{"compound": "c-Si", "system": "boron interstitial, charge 0, spin 1/2, about Cs symmetry, nucleus: Si with 1 B at 2.02 Å and 3 Si at 2.35 to 2.38 Å, 2.02 Å from the atom with the most spin", "method": "PBEsol on HSE06 geometries", "remark": "this charge is never the stable one; the isotropic part lacks core polarization", "A_iso(²⁹Si) [MHz]": -22.8, "²⁹Si anisotropic hyperfine parameter b (with A∥ = a + 2b) [MHz]": -0.43}
{"compound": "4H-SiC", "system": "complex of boron on the carbon site and fluorine on the carbon site, 4H polytype, charge +1, spin 1/2, on the quasi-cubic site of C and the quasi-cubic site of C, about C1 symmetry, nucleus: Si with 4 C at 1.87 to 1.89 Å, 2.91 Å from the atom with the most spin", "method": "r²SCAN on HSE06 geometries", "remark": "this charge is never the stable one; the isotropic part lacks core polarization", "A_iso(²⁹Si) [MHz]": -32.8, "²⁹Si anisotropic hyperfine parameter b (with A∥ = a + 2b) [MHz]": -1.96}